{"formula": "Zn₄GeSiO₈", "sg": "I4̄", "xc": "DFT (LDA)", "CBM effective mass [m_0]": 0.30}
{"formula": "BiCl₃", "case": "atomically thin sheet, +1.6% in-plane uniaxial strain perpendicular to the shortest lattice vector, other dimensions fixed", "xc": "revPBE", "CBM effective mass [m_0]": 0.86}
{"formula": "Mg₂YPO₆", "sg": "Cc", "case": "using the Mg₂YVO₆ cell parameters", "xc": "DFT-PBE", "CBM effective mass [m_0]": 0.44}
{"formula": "brizziite (NaSbO₃)", "xc": "DFT (r2SCAN)", "CBM effective mass [m_0]": 0.41}
{"formula": "SiPCl", "sg": "P1", "xc": "PBE+D3(BJ)", "remark": "doubtful: it relaxed to a cell whose proportions differ from the given one's by over 8%", "CBM effective mass [m_0]": 0.93}
{"formula": "Hf₂ZrS₂Se₄", "case": "atomically thin sheet", "xc": "DFT-PBEsol", "remark": "doubtful", "CBM effective mass [m_0]": 0.36}
{"formula": "CsRbTeI6", "sg": "F-43m", "case": "+4.5% uniaxial strain along [001], other dimensions held", "xc": "DFT-PBEsol", "CBM effective mass [m_0]": 0.26}
{"formula": "InGa₄AlN₆", "sg": "P3m1", "case": "-3% [0001] uniaxial strain", "xc": "DFT-PBEsol", "CBM effective mass [m_0]": 0.18}
{"formula": "Al₄Ga₃As₇", "sg": "R3m", "case": "[11̄00], [0001] shear strain component = +0.75%", "xc": "DFT (r2SCAN)", "CBM effective mass [m_0]": 0.09}
{"formula": "Si₃Ge₃N₈", "sg": "R3", "xc": "DFT-PBE", "CBM effective mass [m_0]": 0.38}
{"formula": "MgZrO3", "sg": "P4mm", "xc": "PBE+D3(BJ)", "CBM effective mass [m_0]": 0.46}
{"formula": "Y3Sc2In3N8", "sg": "Pm", "case": "+1.5% uniaxial strain along [010]", "xc": "DFT-PBE", "CBM effective mass [m_0]": 0.24}
{"formula": "CeOSe", "sg": "F4̄3m", "xc": "DFT-PBEsol", "remark": "doubtful", "CBM effective mass [m_0]": 3.89}
{"formula": "Sn3Ge5S4Se4", "case": "sheet", "xc": "DFT (LDA)", "CBM effective mass [m_0]": 0.16}
{"formula": "BaPbZr₂O₆", "sg": "P4/mmm", "case": "-1% equibiaxial strain in (001)", "xc": "DFT-PBE", "CBM effective mass [m_0]": 0.89}
{"formula": "BiTaO₄", "sg": "Cmmm", "xc": "DFT-PBE", "CBM effective mass [m_0]": 0.64}